Crystal & Symmetry & Functional & Modulus of rigidity [GPa] & Young's modulus [GPa] \\
\hline
La₈Mg₃AgSi₈ & P4/m & r²SCAN & 40 & 100 \\
Lu₁₅In₄ZrN₂₀ & R3m & r²SCAN & 130 & 318 \\
Mo₃CrC₄ & P6̄m2 & r²SCAN & 245 & 597 \\
BiRh₂Te₃ & Pc & r²SCAN & 46 & 119 \\
NiPtZn₂ & P4/mmm & r²SCAN & 66 & 176 \\
MgBe₂(PO₄)₂ & P2₁/c & r²SCAN & 64 & 161 \\
GeTeO₅ & P2₁/c & r²SCAN & 93 & 229 \\
Nb3Cu2Sn2 & P4/mmm & r²SCAN & 35 & 95 \\
Y₂HfSnW₂O₁₂ & P2 & r²SCAN & 75 & 193 \\
Cd4B6O13 & I-43m & r²SCAN & 70 & 187 \\
Co₆O₇(OH)₅ & P1 & r2SCAN+U & 129 & 316 \\
TaMoS4 & Pbcm & r²SCAN & 26 & 65 \\